First-principles data

Task: estimate the r²SCAN+rVV10 result for Cs2RbTaTe4 (I-42m).
Answer: mean Cs Bader volume 41.1 Å3, mean Rb Bader volume 31.9 Å3, mean Ta Bader volume 19.2 Å3 and mean Te Bader volume 56.7 Å3

Task: estimate the DFT-r2SCAN result for NbPd6Au (P4/mmm).
Answer: mean Nb Bader volume 12.4 Å3, mean Pd Bader volume 15.5 Å3 and mean Au Bader volume 17.9 Å3

Task: estimate the DFT-r2SCAN result for Y3Rh2Cu (P4/mmm).
Answer: mean Y Bader volume 15.2 Å3, mean Rh Bader volume 26.1 Å3 and mean Cu Bader volume 23.8 Å3

Task: estimate the DFT-r2SCAN result for YRhAs (P21/m).
Answer: mean Y Bader volume 14.6 Å3, mean Rh Bader volume 19.9 Å3 and mean As Bader volume 20.8 Å3

Q: What does r²SCAN+rVV10 give for RbZnScCl6 (P-31c)?
A: The mean Rb Bader volume is 28.5 Å3, the mean Zn Bader volume is 10.3 Å3, the mean Sc Bader volume is 9.6 Å3 and the mean Cl Bader volume is 31.6 Å3.

Task: estimate the r²SCAN+rVV10 result for RbCaAs (P4/nmm).
Answer: mean Rb Bader volume 33.1 Å3, mean Ca Bader volume 15.8 Å3 and mean As Bader volume 54.2 Å3

Q: What does DFT-r2SCAN give for NiRh5Pt4 (P4/mmm)?
A: The mean Ni Bader volume is 10.2 Å3, the mean Rh Bader volume is 13.7 Å3 and the mean Pt Bader volume is 15.6 Å3.

Q: What does DFT-r2SCAN give for Sc4Rh2Pd3 (P-3m1)?
A: The mean Sc Bader volume is 10.4 Å3, the mean Rh Bader volume is 22.9 Å3 and the mean Pd Bader volume is 21.5 Å3.

Task: estimate the DFT-r2SCAN result for Fe4Co3 (R-3m).
Answer: mean Fe Bader volume 11.1 Å3 and mean Co Bader volume 11.8 Å3

Q: What does DFT-r2SCAN give for Ca3Y3MgS8 (R-3m)?
A: The mean Ca Bader volume is 13.2 Å3, the mean Y Bader volume is 14.7 Å3, the mean Mg Bader volume is 5.8 Å3 and the mean S Bader volume is 31.8 Å3.

Q: What does r²SCAN+U give for NaYbNiWO6 (P2_1)?
A: The mean Na Bader volume is 7.8 Å3, the mean Yb Bader volume is 11.7 Å3, the mean Ni Bader volume is 8.8 Å3, the mean W Bader volume is 8.6 Å3 and the mean O Bader volume is 12.5 Å3.

Task: estimate the DFT-r2SCAN result for Sc3Ni8Sn (R3m).
Answer: mean Sc Bader volume 10.5 Å3, mean Ni Bader volume 13.8 Å3 and mean Sn Bader volume 18.8 Å3